First-principles data

Pt5Ba12As (C2/m) | r2SCAN+rVV10 | N(E_F) with SOC: 0.69 per eV per atom
ZrY3Sb4 (Cmmm) | r2SCAN+rVV10 | modulus of elasticity in shear: 44.6 GPa | tensile modulus: 111 GPa | Poisson ratio: 0.25 | mass density: 6.25 g cm⁻³ | bulk modulus B: 73.8 GPa | universal anisotropy index A^U: 1.4
Cu2GdNaF8 (I422) | r2SCAN+U | volume: 12.5 Å^3/atom
SiP4H8 (P21/c) | r2SCAN+rVV10 shifted to the HSE06 gap | index of refraction at 589 nm along a principal axis tilted 38° from a: 2.03 | refractive index n_b at 589 nm: 2.04 | refractive index at 51° from [001] at a wavelength of 589 nm: 2.08
Cu6Pd12Fe (R-3) | DFT (r2SCAN) | ΔE_f: -0.09 eV per atom
SnMn2S6 (C2/m) | r2SCAN+rVV10 | ΔE_f: -0.68 eV per atom
ZrTaFe2 (P4/mmm) | DFT (r2SCAN) | bulk modulus B_0: 171 GPa
Ga4Ru2La3 (C2/m) | DFT (r2SCAN) | imaginary dielectric function ε_2 (interband only) at 3 eV: 13 | imaginary dielectric function ε_2 (interband only) at 5 eV: 7.2
Ta2CrSr3O9 (P-3m1) | r2SCAN+U | N(E_F) with SOC: 0.13 per eV per atom
Rh2AgSi (P4/mmm) | DFT (r2SCAN) | wavelength of the reflectance dip: 450 nm | reflectivity at the bottom of the spectral dip: 47 %
AuCa2N (R3m) | hybrid DFT (HSE06) | calculated smallest direct band-gap energy E_g,dir: 1.16 eV | calculated band gap in the presence of spin-orbit coupling: 0.88 eV | calculated direct band gap with SOC: 1.02 eV
XeF4 (P21/c) | r2SCAN+rVV10 | ΔE_f: -0.77 eV per atom; vs experiment: formation enthalpy -261.5 kJ/mol (solid, 298 K)